Computed values

- orthorhombic SnMgSc (Pnma): r²SCAN resistivity times mean free path along worst axis 31.4 ×10⁻¹⁶ Ω m², spin polarisation of current 8 %
- triclinic C8H11N7O5 (P-1): r2SCAN+rVV10 electrons per atom (filled shells, C 2p) 2.6, band centre from the valence band top (filled shells, C 2p) -4.74 eV, electrons per atom (filled shells, H 1s) 0.6, band centre from the valence band top (filled shells, H 1s) -5.37 eV, electrons per atom (filled shells, O 2p) 4.4, band centre from the valence band top (filled shells, O 2p) -3.22 eV
- monoclinic Ba3U2O19As4 (C2/c): r²SCAN electron density of states mass 34 m_e, effective density of conduction states at 300 K 5.1e+21 per cm³, distance to the next conduction band 0.00 eV, hole mass 19 m_e, hole density of states mass 15 m_e, effective density of valence states at 300 K 1.5e+21 per cm³
- orthorhombic PuLi2O4 (Pnma): r2SCAN+U electrons per atom (filled shells, Pu 6d) 1.6, band centre from the valence band top (filled shells, Pu 6d) -3.87 eV, electrons per atom (filled shells, Pu 5f) 4.7, band centre from the valence band top (filled shells, Pu 5f) -2.07 eV, electrons per atom (filled shells, O 2p) 4.6, band centre from the valence band top (filled shells, O 2p) -2.77 eV